Au3Cu5O4 [C2]
functional: SevenNet-l3i5 (machine-learned potential)
compression modulus: 89 GPa